First-principles data

formula; space group; method; result
NiPd₅Al₆; #71; r2SCAN meta-GGA; "electron occupation of the 3d subshell per nickel atom 9.0; barycentre of the filled part of the Ni 3d band referenced to the Fermi energy -2.09 eV; electron occupation of the 4d subshell per palladium atom 9.4; barycentre of the filled part of the Pd 4d band referenced to the Fermi energy -4.21 eV; electron occupation of the 3p subshell per aluminum atom 2.2; barycentre of the filled part of the Al 3p band referenced to the Fermi energy -4.38 eV"
Ti₅FeRh₆; #71; r2SCAN meta-GGA; "electron occupation of the 3d subshell per titanium atom 2.8; barycentre of the filled part of the Ti 3d band referenced to the Fermi energy -2.69 eV; electron occupation of the 3d subshell per iron atom 6.6; barycentre of the filled part of the Fe 3d band referenced to the Fermi energy -2.83 eV; electron occupation of the 4d subshell per rhodium atom 8.3; barycentre of the filled part of the Rh 4d band referenced to the Fermi energy -3.33 eV"
BaSrIr; #11; r2SCAN+rVV10; "electron occupation of the 5p subshell per barium atom 6.0; barycentre of the filled part of the Ba 5p band referenced to the Fermi energy -14.35 eV; electron occupation of the 5d subshell per iridium atom 8.3; barycentre of the filled part of the Ir 5d band referenced to the Fermi energy -2.78 eV"
In₃SnI₅; #15; r2SCAN+rVV10; "electron occupation of the 5p subshell per iodine atom 5.2; normalized first moment of the occupied I 5p projected density of states about the VBM -2.14 eV"
Sc₆As₃Se₂S; #12; r2SCAN meta-GGA; "electron occupation of the 4p subshell per selenium atom 4.8; barycentre of the filled part of the Se 4p band referenced to the Fermi energy -4.95 eV; electron occupation of the 3p subshell per sulfur atom 4.8; barycentre of the filled part of the S 3p band referenced to the Fermi energy -5.29 eV"
LaCuMgFeO₆; #7; r2SCAN+U; "electron occupation of the 5d subshell per lanthanum atom 1.2; normalized first moment of the occupied La 5d projected density of states about the VBM -2.99 eV; electron occupation of the 4f subshell per lanthanum atom 0.2; normalized first moment of the occupied La 4f projected density of states about the VBM -1.95 eV; electron occupation of the 3d subshell per copper atom 9.1; normalized first moment of the occupied Cu 3d projected density of states about the VBM -3.89 eV"
Gd2RhAu; Amm2; r2SCAN meta-GGA; "electron occupation of the 5d subshell per gadolinium atom 2.1; barycentre of the filled part of the Gd 5d band referenced to the Fermi energy -2.37 eV; electron occupation of the 4f subshell per gadolinium atom 7.0; barycentre of the filled part of the Gd 4f band referenced to the Fermi energy -5.37 eV; electron occupation of the 4d subshell per rhodium atom 8.5; barycentre of the filled part of the Rh 4d band referenced to the Fermi energy -2.16 eV"
YCo₄Si₂; #136; r2SCAN meta-GGA; "electron occupation of the 4d subshell per yttrium atom 2.5; barycentre of the filled part of the Y 4d band referenced to the Fermi energy -2.90 eV; electron occupation of the 3d subshell per cobalt atom 7.8; barycentre of the filled part of the Co 3d band referenced to the Fermi energy -2.44 eV; electron occupation of the 3p subshell per silicon atom 3.1; barycentre of the filled part of the Si 3p band referenced to the Fermi energy -3.65 eV"
CaPdSi₃; #107; r2SCAN meta-GGA; "electron occupation of the 4d subshell per palladium atom 9.3; barycentre of the filled part of the Pd 4d band referenced to the Fermi energy -4.54 eV; electron occupation of the 3p subshell per silicon atom 2.9; barycentre of the filled part of the Si 3p band referenced to the Fermi energy -3.99 eV"
Sr₂ScInSe₅; #36; r2SCAN+rVV10; "electron occupation of the 3d subshell per scandium atom 1.6; electron occupation of the 5s subshell per indium atom 1.0; normalized first moment of the occupied In 5s projected density of states about the VBM -6.22 eV; electron occupation of the 5p subshell per indium atom 1.7; electron occupation of the 4p subshell per selenium atom 5.0; normalized first moment of the occupied Se 4p projected density of states about the VBM -1.87 eV"
La₈Ru₃Ir₂; #12; r2SCAN meta-GGA; "electron occupation of the 5d subshell per iridium atom 8.0; barycentre of the filled part of the Ir 5d band referenced to the Fermi energy -2.62 eV"
Ti6Mn5Au; Immm; r2SCAN meta-GGA; "electron occupation of the 3d subshell per titanium atom 2.9; barycentre of the filled part of the Ti 3d band referenced to the Fermi energy -1.72 eV; electron occupation of the 3d subshell per manganese atom 5.8; barycentre of the filled part of the Mn 3d band referenced to the Fermi energy -2.19 eV; electron occupation of the 5d subshell per gold atom 9.5; barycentre of the filled part of the Au 5d band referenced to the Fermi energy -5.82 eV"
Mg4Ni3Sn8; P-4m2; r2SCAN meta-GGA; "electron occupation of the 3d subshell per nickel atom 9.0; barycentre of the filled part of the Ni 3d band referenced to the Fermi energy -1.93 eV; electron occupation of the 5s subshell per tin atom 1.6; barycentre of the filled part of the Sn 5s band referenced to the Fermi energy -7.21 eV; electron occupation of the 5p subshell per tin atom 2.9; barycentre of the filled part of the Sn 5p band referenced to the Fermi energy -3.00 eV"
LaIrC; P42/mmc; r2SCAN meta-GGA; "electron occupation of the 5d subshell per lanthanum atom 1.9; barycentre of the filled part of the La 5d band referenced to the Fermi energy -2.99 eV; electron occupation of the 4f subshell per lanthanum atom 0.2; barycentre of the filled part of the La 4f band referenced to the Fermi energy -1.99 eV; electron occupation of the 5d subshell per iridium atom 7.7; barycentre of the filled part of the Ir 5d band referenced to the Fermi energy -2.66 eV"
Tl₃Tb₂HoSe₆; #12; r2SCAN+rVV10; "electron occupation of the 6s subshell per thallium atom 1.9; normalized first moment of the occupied Tl 6s projected density of states about the VBM -4.99 eV; electron occupation of the 6p subshell per thallium atom 0.9; electron occupation of the 5d subshell per terbium atom 1.8; electron occupation of the 5d subshell per holmium atom 1.8; electron occupation of the 4p subshell per selenium atom 4.6"
K₂RhO₃; #193; r2SCAN meta-GGA; "electron occupation of the 3p subshell per potassium atom 5.9; normalized first moment of the occupied K 3p projected density of states about the VBM -13.29 eV; electron occupation of the 4d subshell per rhodium atom 7.0; normalized first moment of the occupied Rh 4d projected density of states about the VBM -2.85 eV; electron occupation of the 2p subshell per oxygen atom 5.0; normalized first moment of the occupied O 2p projected density of states about the VBM -2.94 eV"
Sc₅Fe₂Au; #140; r2SCAN meta-GGA; "electron occupation of the 3d subshell per scandium atom 1.9; barycentre of the filled part of the Sc 3d band referenced to the Fermi energy -1.54 eV; electron occupation of the 3d subshell per iron atom 6.9; barycentre of the filled part of the Fe 3d band referenced to the Fermi energy -2.35 eV; electron occupation of the 5d subshell per gold atom 9.5; barycentre of the filled part of the Au 5d band referenced to the Fermi energy -5.26 eV"
Hf₂AlSi; #38; r2SCAN meta-GGA; "electron occupation of the 5d subshell per hafnium atom 3.2; barycentre of the filled part of the Hf 5d band referenced to the Fermi energy -2.00 eV; electron occupation of the 3p subshell per aluminum atom 2.3; barycentre of the filled part of the Al 3p band referenced to the Fermi energy -3.16 eV; electron occupation of the 3p subshell per silicon atom 3.0; barycentre of the filled part of the Si 3p band referenced to the Fermi energy -3.41 eV"
ScRuPtAl; F-43m; r2SCAN meta-GGA; "electron occupation of the 3p subshell per aluminum atom 2.2; barycentre of the filled part of the Al 3p band referenced to the Fermi energy -3.92 eV"
Sc₃NiPt₂; #164; r2SCAN meta-GGA; "electron occupation of the 3d subshell per scandium atom 1.8; barycentre of the filled part of the Sc 3d band referenced to the Fermi energy -2.81 eV; electron occupation of the 3d subshell per nickel atom 8.9; barycentre of the filled part of the Ni 3d band referenced to the Fermi energy -1.82 eV; electron occupation of the 5d subshell per platinum atom 9.0; barycentre of the filled part of the Pt 5d band referenced to the Fermi energy -4.01 eV"
C₁₁H₁₀N₂O₅S; #2; r2SCAN+rVV10; "electron occupation of the 2p subshell per carbon atom 2.7; normalized first moment of the occupied C 2p projected density of states about the VBM -4.79 eV; electron occupation of the 1s subshell per hydrogen atom 0.7; normalized first moment of the occupied H 1s projected density of states about the VBM -5.30 eV; electron occupation of the 2p subshell per oxygen atom 4.5; normalized first moment of the occupied O 2p projected density of states about the VBM -4.10 eV"
Mo₂O₅; #59; r2SCAN+U+rVV10; "electron occupation of the 4d subshell per molybdenum atom 3.5; normalized first moment of the occupied Mo 4d projected density of states about the VBM -4.86 eV; electron occupation of the 2p subshell per oxygen atom 4.8; normalized first moment of the occupied O 2p projected density of states about the VBM -4.35 eV"
Ag₃InAl₂Se₆; #82; r2SCAN+rVV10; "electron occupation of the 4p subshell per selenium atom 4.7; normalized first moment of the occupied Se 4p projected density of states about the VBM -2.80 eV"
Hf₂Ta₂Al₃; #191; r2SCAN meta-GGA; "electron occupation of the 5d subshell per hafnium atom 3.0; barycentre of the filled part of the Hf 5d band referenced to the Fermi energy -2.09 eV; electron occupation of the 5d subshell per tantalum atom 4.1; barycentre of the filled part of the Ta 5d band referenced to the Fermi energy -2.17 eV; electron occupation of the 3p subshell per aluminum atom 2.4; barycentre of the filled part of the Al 3p band referenced to the Fermi energy -3.71 eV"